CoNbO4 [C2/m] by the RPA on a reaction (on r2SCAN's orbitals, with some energies from r2SCAN) (remark: from its rivals) -> mean voltage with Li down to 0.05 V by the RPA 1.50 V
Ni2CrS4 [Imma] by the RPA on a reaction (on r2SCAN's orbitals, with some energies from r2SCAN) (remark: from its rivals) -> mean voltage with Li down to 0.05 V by the RPA 1.80 V
wolframite-type scandium orthotantalate by the RPA on a reaction (on r2SCAN's orbitals) -> mean voltage with Li down to 0.05 V by the RPA 0.94 V
Fe4O5 [Cmcm] by the RPA on a reaction (on r2SCAN's orbitals, with some energies from r2SCAN) (remark: from its rivals) -> mean voltage with Li down to 0.05 V by the RPA 1.55 V